First-principles data

Formula; Symmetry; Case; Functional; Remark; Result
ordered AlP₀.₇₅As₀.₂₅; P4̄m2; -; LDA+SOC; -; computed band gap 1.24 eV
WAsBr; -; 2D form; DFT-r2SCAN; doubtful; density of states within about 0.2 eV of the Fermi level 0.190 states/eV per atom
Al₅InN₆; Cm; -; DFT-PBEsol; -; volume 11.2 Å³ per atom
Cs2WI6; Fm-3m; -; DFT (LDA); -; energy of formation -1.08 eV per atom
Co₂TaZr₂Si₃; Cmc2₁; +0.8% equibiaxial strain in (001); DFT-PBEsol; -; "density of states within about 0.4 eV of the Fermi level 0.648 states/eV per atom; energy relative to the unstrained cell 2.284 meV/atom; mean in-plane stress, positive in tension 3.043 GPa"
spinel Rh₂MgO₄; Fd3̄m; -; DFT-PBE; -; "lowest optical phonon at the zone centre (negative if imaginary) 172.3 cm⁻¹; birefringence (extraordinary less ordinary index) 0.000"
MnPb₂S₃; C2/m; -; DFT-PBE; -; net moment 0.00 μB per atom
In4PBiSb2; Pmm2; -; PET-OMat-S (machine-learned potential); -; energy of formation -0.07 eV per atom
AlGa₂P₃; P3̄m1; -; DFT (LDA); -; density of states within about 0.2 eV of the Fermi level 0.472 states/eV per atom
InAlO3; P63/mmc; +1% uniaxial strain along [0001], other dimensions held; DFT-r2SCAN; -; computed smallest direct gap 3.227 eV
ZnCoTe₂; P3m1; -1.5% equibiaxial strain in (112̄0); MACE-MPA-0 (machine-learned potential); -; volume 26.4 Å³ per atom
ordered Sc₀.₈₇₅In₀.₁₂₅N; C2/m; -; PET-OMat-S (machine-learned potential); -; energy of formation -1.68 eV per atom